{"compound": "Ag2InBS4", "space_group": "I-4", "method": "HSE", "computed band gap Eg [eV]": 2.17}
{"compound": "SrNb2Sb2O9", "space_group": "I4/mmm", "method": "HSE", "computed band gap Eg [eV]": 2.86}
{"compound": "SrTa6O16", "space_group": "Amm2", "system": "start: r²SCAN", "method": "GW (G0W0@r²SCAN)", "computed band gap Eg [eV]": 4.19}
{"compound": "NaMnCl4", "space_group": "P2/c", "method": "HSE", "computed band gap Eg [eV]": 2.57}